Calculated properties

hexagonal titanium diboride was studied in r²SCAN (remark: doubtful), where its intraband plasma frequency ω_p (E ∥ c) equals 3.519 eV.
Within r²SCAN, GaIn₂Te₃ (P3̄m1) (+1% biaxial strain in the (0001) plane) (remark: doubtful) is found to have an intraband plasma frequency ω_p (E ∥ c) of 4.991 eV and an E(ε) − E(0) of 1.222 meV per atom.